{"compound": "HfN2W", "space_group": "#40", "method": "DFT-PBEsol", "remark": "doubtful: it includes the strain energy of another functional's geometry", "configurational energy relative to the ordered P-6m2 structure containing 25% unlike pairs [meV atom⁻¹]": -72.31}
{"compound": "MoN2W", "space_group": "#187", "system": "P-6m2 ordering, 62% unlike pairs", "method": "PET-OMAD-S (machine-learned potential)", "configurational energy relative to the ordered P-6m2 structure containing 25% unlike pairs [meV atom⁻¹]": 4.036}
{"compound": "C2NbTa", "space_group": "#25", "method": "PET-OMAD-S (machine-learned potential)", "configurational energy relative to the ordered P-6m2 structure containing 25% unlike pairs [meV atom⁻¹]": 0.472}
{"compound": "N2NbTa", "space_group": "#187", "system": "P-6m2 ordering, 62% unlike pairs", "method": "DFT-r2SCAN", "remark": "doubtful: it includes the strain energy of another functional's geometry", "configurational energy relative to the ordered P-6m2 structure containing 25% unlike pairs [meV atom⁻¹]": 0.723}